{"formula": "IrPdSi₄Ti₂", "sg": "Pm, #6", "xc": "DFT (PBEsol)", "volume [Å³ per atom]": 14.2}
{"formula": "CuNi₂Rh", "sg": "Cmmm, #65", "xc": "MACE-MPA-0 (machine-learned potential)", "volume [Å³ per atom]": 12.2}
{"formula": "GaLi₄Ni₅", "sg": "P4/m, #83", "xc": "DFT (PBE)", "volume [Å³ per atom]": 11.4}
{"formula": "CdHgZnSe3", "sg": "Imm2", "xc": "PET-OMAD-S (machine-learned potential)", "volume [Å³ per atom]": 26.3}